Simulation summary

With r2SCAN with semicore states, we obtain for an In atom (bonded to 5 O at 2.05 to 2.29 Å) in amorphous InGaZnO4 with a low mass density of 5.24 g cm⁻³ (undefected host, quenched structure no. 2) (remark: such values missed their lab check, which had only other elements; a learned potential made the glass) a quadrupole coupling C_Q of ¹¹⁵In of -213 MHz.